Relaxed structures from a DFT study of In at the Σ13 (510)[001] symmetric tilt grain boundary in fcc Cu

They can include metastable forms and reference structures, such as a clean host or a free molecule. Learned potentials proposed many of the starting structures, and made any amorphous part.

A periodic cell (203 Cu and 1 In atoms), relaxed in r2SCAN with the first 36 atoms held:
204
Lattice="10.727 0 0 0 9.1162 0 0 0 24.288" pbc="T T T"
Cu 2.682 0.606 0
Cu 6.257 0.606 0
Cu 9.833 0.606 0
Cu 0.894 4.289 0
Cu 4.47 4.289 0
Cu 8.045 4.289 0
Cu 2.682 6.128 0
Cu 6.257 6.128 0
Cu 9.833 6.128 0
Cu 0.894 7.963 0
Cu 4.47 7.963 0
Cu 8.045 7.963 0
Cu 2.682 2.718 1.156
Cu 6.257 2.718 1.156
Cu 9.833 2.718 1.156
Cu 0.894 0.916 1.518
Cu 4.47 0.916 1.518
Cu 8.045 0.916 1.518
Cu 2.682 8.123 1.769
Cu 6.257 8.123 1.769
Cu 9.833 8.123 1.769
Cu 0.894 6.397 1.901
Cu 4.47 6.397 1.901
Cu 8.045 6.397 1.901
Cu 0.894 6.397 22.387
Cu 4.47 6.397 22.387
Cu 8.045 6.397 22.387
Cu 2.682 8.123 22.519
Cu 6.257 8.123 22.519
Cu 9.833 8.123 22.519
Cu 0.894 0.916 22.77
Cu 4.47 0.916 22.77
Cu 8.045 0.916 22.77
Cu 2.682 2.718 23.132
Cu 6.257 2.718 23.132
Cu 9.833 2.718 23.132
Cu 2.683 4.811 2.239
Cu 6.257 4.81 2.24
Cu 9.834 4.811 2.24
Cu 0.896 3.08 2.74
Cu 4.47 3.08 2.741
Cu 8.046 3.08 2.74
Cu 2.683 1.213 3.149
Cu 6.257 1.213 3.149
Cu 9.835 1.213 3.149
Cu 0.897 8.514 3.483
Cu 4.47 8.514 3.483
Cu 8.047 8.513 3.481
Cu 2.683 6.785 3.804
Cu 6.258 6.785 3.803
Cu 9.836 6.785 3.803
Cu 0.898 5.114 4.105
Cu 4.47 5.114 4.105
Cu 8.048 5.115 4.104
Cu 2.684 3.38 4.443
Cu 6.259 3.38 4.439
Cu 9.837 3.38 4.439
Cu 0.899 1.587 4.819
Cu 4.471 1.587 4.819
Cu 8.048 1.585 4.815
Cu 2.685 8.913 5.205
Cu 6.259 8.913 5.201
Cu 9.839 8.914 5.201
Cu 0.9 7.155 5.583
Cu 4.472 7.155 5.584
Cu 8.05 7.156 5.577
Cu 2.686 5.418 5.916
Cu 6.259 5.416 5.91
Cu 9.841 5.416 5.91
Cu 0.899 3.69 6.214
Cu 4.474 3.69 6.214
Cu 8.05 3.685 6.206
Cu 2.687 1.953 6.546
Cu 6.261 1.952 6.539
Cu 9.839 1.952 6.538
Cu 0.901 0.196 6.918
Cu 4.474 0.196 6.918
Cu 8.051 0.196 6.911
Cu 2.688 7.522 7.306
Cu 6.263 7.525 7.296
Cu 9.84 7.525 7.295
Cu 0.899 5.73 7.687
Cu 4.478 5.73 7.688
Cu 8.052 5.724 7.661
Cu 2.688 3.999 8.024
Cu 6.269 3.989 8.018
Cu 9.834 3.988 8.017
Cu 0.899 2.318 8.324
Cu 4.479 2.319 8.325
Cu 8.053 2.317 8.322
Cu 2.69 0.586 8.646
Cu 6.268 0.591 8.634
Cu 9.838 0.59 8.634
Cu 0.901 7.9 8.975
Cu 4.481 7.901 8.975
Cu 8.054 7.892 8.964
Cu 2.689 6.048 9.393
Cu 6.292 6.037 9.362
Cu 9.816 6.037 9.361
Cu 0.874 4.299 9.872
Cu 4.507 4.299 9.874
Cu 8.054 4.296 9.893
Cu 2.691 2.681 10.203
Cu 6.28 2.693 10.226
Cu 9.828 2.693 10.226
Cu 0.894 0.974 10.363
Cu 4.49 0.975 10.363
Cu 8.055 0.968 10.358
Cu 2.692 8.199 10.632
Cu 6.282 8.206 10.609
Cu 9.83 8.205 10.609
Cu 0.826 6.424 10.967
Cu 4.554 6.425 10.966
Cu 8.057 6.394 10.984
Cu 2.693 1.147 12.148
Cu 6.298 1.132 12.148
Cu 9.815 1.13 12.148
Cu 0.83 2.9 12.146
Cu 4.556 2.9 12.146
Cu 8.057 2.965 12.146
In 2.693 4.832 12.144
Cu 6.304 4.804 12.115
Cu 9.808 4.809 12.135
Cu 0.889 8.517 12.149
Cu 4.497 8.518 12.149
Cu 8.056 8.494 12.149
Cu 0.825 6.423 13.323
Cu 4.567 6.422 13.323
Cu 8.054 6.39 13.305
Cu 2.694 8.196 13.662
Cu 6.285 8.207 13.689
Cu 9.83 8.203 13.687
Cu 0.895 0.975 13.932
Cu 4.49 0.977 13.932
Cu 8.057 0.968 13.938
Cu 2.692 2.683 14.087
Cu 6.283 2.695 14.064
Cu 9.83 2.696 14.064
Cu 0.876 4.3 14.418
Cu 4.511 4.299 14.419
Cu 8.057 4.297 14.398
Cu 2.694 6.045 14.894
Cu 6.296 6.038 14.935
Cu 9.816 6.036 14.931
Cu 0.902 7.899 15.316
Cu 4.482 7.901 15.316
Cu 8.056 7.891 15.33
Cu 2.69 0.586 15.644
Cu 6.269 0.593 15.659
Cu 9.839 0.591 15.658
Cu 0.9 2.32 15.967
Cu 4.479 2.32 15.968
Cu 8.054 2.319 15.97
Cu 2.689 3.997 16.267
Cu 6.271 3.987 16.275
Cu 9.837 3.988 16.274
Cu 0.901 5.73 16.602
Cu 4.479 5.73 16.604
Cu 8.055 5.723 16.633
Cu 2.69 7.522 16.981
Cu 6.264 7.526 16.995
Cu 9.843 7.525 16.994
Cu 0.902 0.197 17.373
Cu 4.474 0.197 17.373
Cu 8.052 0.198 17.38
Cu 2.688 1.951 17.745
Cu 6.262 1.951 17.754
Cu 9.84 1.95 17.753
Cu 0.9 3.69 18.078
Cu 4.474 3.69 18.078
Cu 8.051 3.685 18.087
Cu 2.687 5.418 18.371
Cu 6.26 5.417 18.379
Cu 9.843 5.416 18.379
Cu 0.902 7.157 18.706
Cu 4.472 7.157 18.706
Cu 8.05 7.158 18.712
Cu 2.686 8.911 19.085
Cu 6.259 8.912 19.089
Cu 9.84 8.912 19.089
Cu 0.899 1.586 19.473
Cu 4.47 1.587 19.473
Cu 8.048 1.585 19.477
Cu 2.684 3.38 19.845
Cu 6.259 3.38 19.85
Cu 9.837 3.38 19.851
Cu 0.899 5.116 20.184
Cu 4.47 5.115 20.183
Cu 8.047 5.116 20.185
Cu 2.685 6.784 20.485
Cu 6.258 6.784 20.486
Cu 9.837 6.784 20.486
Cu 0.897 8.513 20.807
Cu 4.47 8.513 20.807
Cu 8.047 8.513 20.808
Cu 2.683 1.212 21.14
Cu 6.258 1.213 21.14
Cu 9.835 1.212 21.14
Cu 0.895 3.081 21.548
Cu 4.469 3.08 21.547
Cu 8.046 3.081 21.548
Cu 9.833 4.81 22.05
Cu 2.681 4.81 22.051
Cu 6.256 4.81 22.05

A periodic cell (203 Cu and 1 In atoms), relaxed in r2SCAN with the first 36 atoms held:
204
Lattice="10.727 0 0 0 9.1162 0 0 0 24.288" pbc="T T T"
Cu 2.682 0.606 0
Cu 6.257 0.606 0
Cu 9.833 0.606 0
Cu 0.894 4.289 0
Cu 4.47 4.289 0
Cu 8.045 4.289 0
Cu 2.682 6.128 0
Cu 6.257 6.128 0
Cu 9.833 6.128 0
Cu 0.894 7.963 0
Cu 4.47 7.963 0
Cu 8.045 7.963 0
Cu 2.682 2.718 1.156
Cu 6.257 2.718 1.156
Cu 9.833 2.718 1.156
Cu 0.894 0.916 1.518
Cu 4.47 0.916 1.518
Cu 8.045 0.916 1.518
Cu 2.682 8.123 1.769
Cu 6.257 8.123 1.769
Cu 9.833 8.123 1.769
Cu 0.894 6.397 1.901
Cu 4.47 6.397 1.901
Cu 8.045 6.397 1.901
Cu 0.894 6.397 22.387
Cu 4.47 6.397 22.387
Cu 8.045 6.397 22.387
Cu 2.682 8.123 22.519
Cu 6.257 8.123 22.519
Cu 9.833 8.123 22.519
Cu 0.894 0.916 22.77
Cu 4.47 0.916 22.77
Cu 8.045 0.916 22.77
Cu 2.682 2.718 23.132
Cu 6.257 2.718 23.132
Cu 9.833 2.718 23.132
Cu 2.682 4.811 2.238
Cu 6.258 4.812 2.236
Cu 9.834 4.811 2.237
Cu 0.895 3.079 2.74
Cu 4.469 3.082 2.738
Cu 8.048 3.082 2.737
Cu 2.68 1.214 3.148
Cu 6.259 1.216 3.146
Cu 9.836 1.214 3.148
Cu 0.895 8.516 3.48
Cu 4.47 8.517 3.479
Cu 8.049 8.516 3.479
Cu 2.682 6.788 3.799
Cu 6.259 6.787 3.8
Cu 9.836 6.788 3.799
Cu 0.896 5.116 4.101
Cu 4.472 5.118 4.1
Cu 8.049 5.118 4.1
Cu 2.683 3.381 4.44
Cu 6.26 3.384 4.433
Cu 9.837 3.381 4.44
Cu 0.897 1.587 4.823
Cu 4.471 1.589 4.811
Cu 8.05 1.589 4.811
Cu 2.683 8.915 5.202
Cu 6.261 8.92 5.192
Cu 9.84 8.915 5.202
Cu 0.898 7.16 5.576
Cu 4.471 7.162 5.572
Cu 8.053 7.163 5.572
Cu 2.685 5.423 5.902
Cu 6.262 5.422 5.904
Cu 9.839 5.424 5.902
Cu 0.899 3.696 6.21
Cu 4.477 3.691 6.201
Cu 8.047 3.691 6.201
Cu 2.688 1.952 6.541
Cu 6.262 1.958 6.528
Cu 9.837 1.952 6.541
Cu 0.9 0.19 6.924
Cu 4.473 0.204 6.908
Cu 8.053 0.204 6.908
Cu 2.687 7.525 7.303
Cu 6.264 7.543 7.275
Cu 9.84 7.525 7.304
Cu 4.474 5.736 7.656
Cu 8.054 5.735 7.657
Cu 0.9 5.751 7.674
Cu 2.702 4.005 7.997
Cu 6.263 3.993 8.014
Cu 9.826 4.005 7.997
Cu 0.902 2.309 8.309
Cu 4.481 2.326 8.32
Cu 8.049 2.327 8.319
Cu 2.694 0.584 8.647
Cu 6.265 0.612 8.623
Cu 9.837 0.584 8.647
Cu 0.903 7.888 8.99
Cu 4.482 7.91 8.959
Cu 8.05 7.909 8.959
Cu 6.265 6.066 9.303
Cu 2.731 6.04 9.397
Cu 9.8 6.039 9.398
Cu 0.902 4.332 9.75
Cu 4.504 4.317 9.89
Cu 8.026 4.316 9.889
Cu 2.714 2.701 10.175
Cu 6.266 2.704 10.237
Cu 9.819 2.702 10.175
Cu 0.904 0.948 10.357
Cu 4.481 0.986 10.367
Cu 8.053 0.986 10.367
Cu 2.71 8.178 10.635
Cu 9.826 8.178 10.634
Cu 6.268 8.256 10.589
Cu 0.904 6.374 10.963
Cu 4.6 6.437 10.966
Cu 7.933 6.436 10.965
Cu 2.879 4.987 11.97
Cu 9.659 4.985 11.96
Cu 2.708 1.125 12.156
Cu 9.828 1.124 12.155
Cu 6.27 1.162 12.156
Cu 4.466 2.973 12.154
Cu 8.072 2.977 12.153
In 0.906 3.188 12.175
Cu 6.269 4.789 12.207
Cu 0.905 8.467 12.15
Cu 4.502 8.515 12.154
Cu 8.037 8.513 12.153
Cu 0.906 6.309 13.291
Cu 4.503 6.4 13.302
Cu 8.039 6.397 13.3
Cu 2.7 8.165 13.662
Cu 6.27 8.199 13.69
Cu 9.839 8.164 13.662
Cu 4.489 0.973 13.938
Cu 8.049 0.972 13.938
Cu 0.905 0.928 13.954
Cu 2.711 2.671 14.15
Cu 6.269 2.709 14.062
Cu 9.826 2.671 14.149
Cu 4.485 4.301 14.405
Cu 8.055 4.3 14.405
Cu 0.906 4.311 14.596
Cu 2.705 6.027 14.916
Cu 6.27 6.026 14.911
Cu 9.833 6.025 14.915
Cu 0.904 7.857 15.297
Cu 4.482 7.882 15.317
Cu 8.055 7.88 15.316
Cu 2.698 0.559 15.653
Cu 6.267 0.584 15.657
Cu 9.835 0.559 15.653
Cu 0.902 2.284 16.005
Cu 4.487 2.313 15.979
Cu 8.045 2.313 15.978
Cu 2.71 3.989 16.312
Cu 6.266 3.987 16.277
Cu 9.822 3.989 16.311
Cu 0.903 5.739 16.648
Cu 4.487 5.723 16.62
Cu 8.046 5.723 16.62
Cu 2.694 7.511 16.991
Cu 6.266 7.515 16.989
Cu 9.839 7.511 16.991
Cu 0.901 0.169 17.37
Cu 4.48 0.185 17.376
Cu 8.049 0.184 17.376
Cu 2.694 1.933 17.756
Cu 6.264 1.943 17.757
Cu 9.833 1.934 17.756
Cu 0.899 3.682 18.092
Cu 4.483 3.681 18.095
Cu 8.043 3.681 18.095
Cu 2.695 5.415 18.393
Cu 6.264 5.412 18.385
Cu 9.833 5.415 18.393
Cu 0.9 7.152 18.722
Cu 4.478 7.152 18.713
Cu 8.048 7.152 18.713
Cu 2.688 8.902 19.089
Cu 6.262 8.905 19.09
Cu 9.836 8.902 19.089
Cu 0.897 1.575 19.468
Cu 4.475 1.577 19.478
Cu 8.046 1.577 19.478
Cu 2.686 3.373 19.85
Cu 6.26 3.374 19.859
Cu 9.835 3.373 19.85
Cu 0.896 5.111 20.19
Cu 4.473 5.112 20.192
Cu 8.046 5.112 20.192
Cu 2.686 6.781 20.493
Cu 6.26 6.781 20.491
Cu 9.835 6.781 20.493
Cu 0.896 8.511 20.811
Cu 4.472 8.51 20.81
Cu 8.047 8.51 20.81
Cu 2.683 1.209 21.14
Cu 6.258 1.208 21.142
Cu 9.835 1.209 21.14
Cu 0.895 3.075 21.545
Cu 4.469 3.077 21.55
Cu 8.047 3.077 21.55
Cu 2.68 4.808 22.053
Cu 6.257 4.809 22.056
Cu 9.833 4.808 22.052

A periodic cell (204 Cu and 1 In atoms), relaxed in r2SCAN with the first 36 atoms held:
205
Lattice="10.727 0 0 0 9.1162 0 0 0 24.288" pbc="T T T"
Cu 2.682 0.606 0
Cu 6.257 0.606 0
Cu 9.833 0.606 0
Cu 0.894 4.289 0
Cu 4.47 4.289 0
Cu 8.045 4.289 0
Cu 2.682 6.128 0
Cu 6.257 6.128 0
Cu 9.833 6.128 0
Cu 0.894 7.963 0
Cu 4.47 7.963 0
Cu 8.045 7.963 0
Cu 2.682 2.718 1.156
Cu 6.257 2.718 1.156
Cu 9.833 2.718 1.156
Cu 0.894 0.916 1.518
Cu 4.47 0.916 1.518
Cu 8.045 0.916 1.518
Cu 2.682 8.123 1.769
Cu 6.257 8.123 1.769
Cu 9.833 8.123 1.769
Cu 0.894 6.397 1.901
Cu 4.47 6.397 1.901
Cu 8.045 6.397 1.901
Cu 0.894 6.397 22.387
Cu 4.47 6.397 22.387
Cu 8.045 6.397 22.387
Cu 2.682 8.123 22.519
Cu 6.257 8.123 22.519
Cu 9.833 8.123 22.519
Cu 0.894 0.916 22.77
Cu 4.47 0.916 22.77
Cu 8.045 0.916 22.77
Cu 2.682 2.718 23.132
Cu 6.257 2.718 23.132
Cu 9.833 2.718 23.132
Cu 2.682 4.814 2.225
Cu 6.257 4.812 2.231
Cu 9.834 4.812 2.23
Cu 0.895 3.083 2.728
Cu 4.469 3.082 2.73
Cu 8.046 3.083 2.729
Cu 2.681 1.211 3.144
Cu 6.255 1.212 3.139
Cu 9.836 1.21 3.14
Cu 0.898 8.51 3.479
Cu 4.465 8.51 3.477
Cu 8.047 8.509 3.47
Cu 2.68 6.783 3.799
Cu 6.253 6.78 3.794
Cu 9.839 6.781 3.795
Cu 0.898 5.113 4.092
Cu 4.464 5.113 4.092
Cu 8.047 5.112 4.093
Cu 2.681 3.388 4.42
Cu 6.256 3.379 4.421
Cu 9.837 3.379 4.421
Cu 0.895 1.589 4.801
Cu 4.469 1.586 4.801
Cu 8.048 1.581 4.793
Cu 2.682 8.909 5.203
Cu 6.257 8.907 5.177
Cu 9.838 8.906 5.182
Cu 0.904 7.144 5.582
Cu 4.46 7.145 5.573
Cu 8.049 7.149 5.553
Cu 2.679 5.412 5.911
Cu 6.248 5.409 5.892
Cu 9.85 5.408 5.895
Cu 0.895 3.695 6.198
Cu 4.471 3.692 6.192
Cu 8.048 3.675 6.178
Cu 6.263 1.944 6.507
Cu 9.832 1.946 6.511
Cu 2.683 1.977 6.5
Cu 0.889 0.189 6.886
Cu 4.479 0.184 6.888
Cu 8.049 0.186 6.88
Cu 2.687 7.506 7.32
Cu 6.26 7.518 7.255
Cu 9.834 7.51 7.27
Cu 8.05 5.709 7.607
Cu 0.906 5.721 7.713
Cu 4.458 5.718 7.685
Cu 2.683 4.008 8.026
Cu 6.272 3.973 7.988
Cu 9.823 3.979 7.993
Cu 0.877 2.313 8.285
Cu 4.493 2.311 8.28
Cu 8.049 2.3 8.295
Cu 2.687 0.626 8.535
Cu 6.273 0.574 8.598
Cu 9.825 0.573 8.602
Cu 0.874 7.895 8.946
Cu 8.047 7.876 8.932
Cu 4.502 7.882 8.96
Cu 6.309 6.035 9.28
Cu 9.759 6.022 9.328
Cu 2.713 6.062 9.488
Cu 4.521 4.254 9.848
Cu 0.855 4.257 9.863
Cu 8.035 4.289 9.867
Cu 2.689 2.613 10.114
Cu 6.313 2.657 10.196
Cu 9.783 2.666 10.197
Cu 8.053 0.923 10.333
Cu 0.849 0.98 10.336
Cu 4.525 0.979 10.335
Cu 2.686 8.414 10.466
Cu 6.285 8.207 10.591
Cu 9.815 8.193 10.592
Cu 0.718 6.386 10.923
Cu 4.722 6.343 10.985
Cu 7.991 6.378 10.977
Cu 9.726 4.764 11.983
Cu 9.783 1.073 12.147
Cu 2.693 1.212 12.147
Cu 0.687 2.835 12.148
Cu 4.704 2.834 12.142
Cu 8.058 2.902 12.146
In 2.698 4.407 12.143
Cu 2.692 6.838 12.148
Cu 4.473 8.515 12.148
Cu 8.058 8.455 12.15
Cu 6.332 1.073 12.151
Cu 0.913 8.514 12.151
Cu 6.392 4.765 12.279
Cu 0.653 6.344 13.304
Cu 8.127 6.375 13.313
Cu 4.673 6.383 13.367
Cu 6.299 8.193 13.704
Cu 9.828 8.209 13.709
Cu 2.698 8.414 13.829
Cu 8.059 0.924 13.964
Cu 0.861 0.979 13.961
Cu 4.534 0.985 13.957
Cu 6.329 2.67 14.093
Cu 9.799 2.659 14.094
Cu 2.693 2.617 14.175
Cu 0.862 4.258 14.443
Cu 4.529 4.257 14.428
Cu 8.076 4.29 14.423
Cu 2.669 6.063 14.799
Cu 6.353 6.021 14.964
Cu 9.801 6.036 15.016
Cu 0.881 7.881 15.334
Cu 4.509 7.898 15.344
Cu 8.063 7.875 15.362
Cu 6.282 0.576 15.69
Cu 9.835 0.575 15.697
Cu 2.693 0.628 15.757
Cu 0.887 2.313 16.012
Cu 4.5 2.315 16.008
Cu 8.058 2.304 15.997
Cu 2.695 4.008 16.264
Cu 6.282 3.978 16.299
Cu 9.834 3.973 16.304
Cu 0.922 5.719 16.606
Cu 4.471 5.723 16.575
Cu 8.057 5.71 16.687
Cu 2.693 7.507 16.969
Cu 6.27 7.511 17.019
Cu 9.845 7.52 17.036
Cu 0.897 0.187 17.405
Cu 4.487 0.19 17.405
Cu 8.053 0.188 17.412
Cu 6.268 1.946 17.781
Cu 9.838 1.944 17.785
Cu 2.691 1.976 17.792
Cu 0.903 3.692 18.1
Cu 4.478 3.696 18.093
Cu 8.052 3.676 18.115
Cu 2.696 5.413 18.377
Cu 6.25 5.41 18.393
Cu 9.855 5.409 18.397
Cu 0.914 7.147 18.716
Cu 4.469 7.146 18.708
Cu 8.05 7.152 18.736
Cu 2.69 8.908 19.088
Cu 6.26 8.905 19.108
Cu 9.842 8.907 19.113
Cu 0.9 1.587 19.492
Cu 4.474 1.589 19.49
Cu 8.048 1.581 19.499
Cu 2.688 3.388 19.87
Cu 6.258 3.38 19.868
Cu 9.839 3.38 19.87
Cu 0.904 5.114 20.197
Cu 4.47 5.114 20.196
Cu 8.047 5.114 20.195
Cu 2.688 6.782 20.491
Cu 6.256 6.779 20.494
Cu 9.842 6.779 20.495
Cu 0.903 8.51 20.812
Cu 4.469 8.51 20.81
Cu 8.047 8.509 20.819
Cu 2.685 1.211 21.145
Cu 6.257 1.211 21.149
Cu 9.837 1.212 21.15
Cu 0.896 3.083 21.558
Cu 4.47 3.083 21.559
Cu 8.046 3.084 21.559
Cu 2.682 4.814 22.065
Cu 6.256 4.811 22.06
Cu 9.833 4.812 22.059

A periodic cell (203 Cu and 1 In atoms), relaxed in r2SCAN with the first 36 atoms held:
204
Lattice="10.727 0 0 0 9.1162 0 0 0 24.288" pbc="T T T"
Cu 2.682 0.606 0
Cu 6.257 0.606 0
Cu 9.833 0.606 0
Cu 0.894 4.289 0
Cu 4.47 4.289 0
Cu 8.045 4.289 0
Cu 2.682 6.128 0
Cu 6.257 6.128 0
Cu 9.833 6.128 0
Cu 0.894 7.963 0
Cu 4.47 7.963 0
Cu 8.045 7.963 0
Cu 2.682 2.718 1.156
Cu 6.257 2.718 1.156
Cu 9.833 2.718 1.156
Cu 0.894 0.916 1.518
Cu 4.47 0.916 1.518
Cu 8.045 0.916 1.518
Cu 2.682 8.123 1.769
Cu 6.257 8.123 1.769
Cu 9.833 8.123 1.769
Cu 0.894 6.397 1.901
Cu 4.47 6.397 1.901
Cu 8.045 6.397 1.901
Cu 0.894 6.397 22.387
Cu 4.47 6.397 22.387
Cu 8.045 6.397 22.387
Cu 2.682 8.123 22.519
Cu 6.257 8.123 22.519
Cu 9.833 8.123 22.519
Cu 0.894 0.916 22.77
Cu 4.47 0.916 22.77
Cu 8.045 0.916 22.77
Cu 2.682 2.718 23.132
Cu 6.257 2.718 23.132
Cu 9.833 2.718 23.132
Cu 2.681 4.808 2.235
Cu 6.258 4.809 2.232
Cu 9.835 4.808 2.235
Cu 0.895 3.075 2.741
Cu 4.47 3.076 2.735
Cu 8.047 3.075 2.735
Cu 2.684 1.21 3.145
Cu 6.259 1.204 3.142
Cu 9.832 1.21 3.145
Cu 0.895 8.509 3.477
Cu 4.473 8.505 3.473
Cu 8.044 8.505 3.473
Cu 2.686 6.777 3.796
Cu 6.259 6.777 3.792
Cu 9.832 6.777 3.796
Cu 0.896 5.106 4.101
Cu 4.474 5.106 4.095
Cu 8.045 5.106 4.094
Cu 2.689 3.371 4.436
Cu 6.26 3.365 4.425
Cu 9.831 3.371 4.435
Cu 0.896 1.572 4.812
Cu 4.482 1.569 4.808
Cu 8.039 1.57 4.809
Cu 2.696 8.899 5.187
Cu 6.261 8.898 5.196
Cu 9.826 8.899 5.186
Cu 0.898 7.144 5.562
Cu 4.485 7.146 5.57
Cu 8.038 7.145 5.569
Cu 2.702 5.407 5.899
Cu 6.262 5.402 5.891
Cu 9.822 5.408 5.899
Cu 0.898 3.67 6.193
Cu 4.49 3.668 6.194
Cu 8.034 3.668 6.194
Cu 2.703 1.921 6.517
Cu 6.262 1.929 6.543
Cu 9.82 1.921 6.517
Cu 0.899 0.161 6.889
Cu 4.49 0.174 6.918
Cu 8.036 0.173 6.918
Cu 2.703 7.522 7.276
Cu 6.263 7.504 7.312
Cu 9.823 7.522 7.276
Cu 0.9 5.721 7.62
Cu 4.512 5.714 7.661
Cu 8.017 5.716 7.661
Cu 2.721 3.954 7.969
Cu 6.264 3.978 8.016
Cu 9.806 3.955 7.968
Cu 0.9 2.239 8.249
Cu 4.493 2.293 8.321
Cu 8.037 2.292 8.321
Cu 2.701 0.575 8.627
Cu 9.829 0.573 8.627
Cu 6.265 0.558 8.666
Cu 0.902 7.892 8.953
Cu 4.487 7.872 8.994
Cu 8.044 7.872 8.995
Cu 2.715 6.029 9.278
Cu 9.816 6.03 9.28
Cu 6.265 6.009 9.442
Cu 0.901 4.173 9.646
Cu 4.482 4.285 9.866
Cu 8.05 4.285 9.866
Cu 2.707 2.688 10.21
Cu 6.267 2.695 10.232
Cu 9.824 2.684 10.208
Cu 0.904 0.996 10.364
Cu 4.485 0.971 10.375
Cu 8.049 0.968 10.375
Cu 2.686 8.225 10.6
Cu 9.85 8.224 10.602
Cu 6.267 8.148 10.663
Cu 4.385 6.358 11.004
Cu 8.145 6.358 11.005
In 0.905 6.15 11.13
Cu 6.266 4.828 11.983
Cu 6.268 1.131 12.144
Cu 0.905 3.034 12.114
Cu 4.505 2.97 12.143
Cu 8.033 2.97 12.143
Cu 4.46 8.496 12.15
Cu 2.689 1.17 12.151
Cu 9.847 1.169 12.151
Cu 0.906 8.528 12.175
Cu 8.076 8.496 12.15
Cu 2.801 4.771 12.557
Cu 9.737 4.771 12.561
Cu 4.574 6.409 13.325
Cu 7.964 6.409 13.325
Cu 0.907 6.473 13.54
Cu 2.704 8.221 13.711
Cu 6.269 8.227 13.677
Cu 9.835 8.219 13.709
Cu 0.905 1.013 13.935
Cu 4.483 0.98 13.927
Cu 8.055 0.979 13.928
Cu 2.712 2.701 14.087
Cu 6.269 2.684 14.065
Cu 9.825 2.7 14.088
Cu 0.905 4.288 14.427
Cu 4.526 4.302 14.43
Cu 8.014 4.303 14.431
Cu 2.77 6.043 14.943
Cu 9.767 6.045 14.942
Cu 6.268 6.066 14.985
Cu 4.497 7.912 15.336
Cu 8.039 7.912 15.336
Cu 0.904 7.975 15.384
Cu 2.7 0.616 15.668
Cu 6.266 0.602 15.663
Cu 9.833 0.614 15.667
Cu 0.902 2.326 15.986
Cu 4.487 2.323 15.979
Cu 8.045 2.322 15.979
Cu 2.698 3.996 16.282
Cu 6.267 3.99 16.287
Cu 9.834 3.997 16.282
Cu 0.902 5.75 16.579
Cu 4.492 5.734 16.655
Cu 8.041 5.735 16.654
Cu 2.701 7.538 17
Cu 6.266 7.544 17.025
Cu 9.83 7.538 17
Cu 0.901 0.224 17.409
Cu 4.479 0.208 17.393
Cu 8.049 0.208 17.392
Cu 2.691 1.963 17.766
Cu 6.263 1.955 17.769
Cu 9.835 1.962 17.765
Cu 0.899 3.704 18.079
Cu 4.476 3.69 18.095
Cu 8.05 3.69 18.094
Cu 2.681 5.426 18.376
Cu 6.263 5.42 18.4
Cu 9.846 5.425 18.377
Cu 0.899 7.163 18.704
Cu 4.472 7.165 18.727
Cu 8.053 7.165 18.727
Cu 2.686 8.92 19.099
Cu 6.262 8.921 19.107
Cu 9.837 8.92 19.099
Cu 0.897 1.604 19.489
Cu 4.471 1.593 19.489
Cu 8.049 1.592 19.489
Cu 2.682 3.389 19.856
Cu 6.26 3.384 19.861
Cu 9.838 3.389 19.856
Cu 0.896 5.12 20.186
Cu 4.468 5.119 20.191
Cu 8.052 5.12 20.191
Cu 2.681 6.787 20.488
Cu 6.26 6.786 20.494
Cu 9.84 6.787 20.489
Cu 0.896 8.517 20.809
Cu 4.47 8.516 20.816
Cu 8.049 8.516 20.816
Cu 2.682 1.218 21.146
Cu 6.259 1.217 21.148
Cu 9.836 1.217 21.147
Cu 0.894 3.09 21.558
Cu 4.469 3.086 21.555
Cu 8.047 3.086 21.555
Cu 2.68 4.813 22.057
Cu 6.256 4.812 22.056
Cu 9.833 4.813 22.056
